Computed values

HSE06 predicts that a substitutional manganese impurity at the magnesium site in magnesia (Fm-3m) (charge +1, spin 2, about D4h symmetry, nucleus: Mn with 6 O at 1.98 to 2.17 Å, part of the defect and with the most spin) (remark: transition-metal guests' couplings missed their lab check; the orbital term is left out, and may be large) has a smallest-magnitude principal value of the ⁵⁵Mn hyperfine tensor of -63.3 MHz, a ⁵⁵Mn principal HFCC Aii (intermediate in magnitude) of -158 MHz, a largest-magnitude principal value of the ⁵⁵Mn hyperfine tensor of -158 MHz and a core-polarisation part of the ⁵⁵Mn Fermi contact term of -242 MHz.

HSE06 gives Mn on Ga's site next to O on N's site in wurtzite GaN (P63mc) (charge 0, spin 5/2, about Cs symmetry, nucleus: Mn with 3 N at 2.05 Å and 1 O at 2.16 Å, part of the defect and with the most spin) (remark: transition-metal guests' couplings missed their lab check; the orbital term is left out, and may be large) a smallest-magnitude principal value of the ⁵⁵Mn hyperfine tensor of -97.6 MHz, a ⁵⁵Mn principal HFCC Aii (intermediate in magnitude) of -97.8 MHz, a largest-magnitude principal value of the ⁵⁵Mn hyperfine tensor of -105 MHz and a core-polarisation part of the ⁵⁵Mn Fermi contact term of -226 MHz.